Task: estimate the r²SCAN result for tetragonal Sr2MgCrO6 (space group I4/m) (remark: doubtful).
Answer: hole mass (harmonic mean over directions) 1.343 m_e

Q: What does LDA give for tetragonal ZrAgGa2 (space group P4/mmm)?
A: The density of states within about 0.2 eV of the Fermi level is 0.348 states/eV per atom and the mean Fermi velocity is 6.355 10⁵ m/s.

Task: estimate the PET-MAD-S 1.6 (machine-learned potential) result for tetragonal CsRbBr2F2 (space group I4mm).
Answer: shear modulus (Hill average) 8.22 GPa, Young's modulus (Hill average) 21.84 GPa, elastic constant C11 29.08 GPa, elastic constant C12 13.90 GPa, elastic constant C13 13.15 GPa and elastic constant C33 60.18 GPa

Q: What does SevenNet-0 (machine-learned potential) give for MgAgZn2 (space group P4/mmm) (on the lattice of MgPdZn2)?
A: The lowest optical phonon at the zone centre (negative if imaginary) is 102.3 cm⁻¹.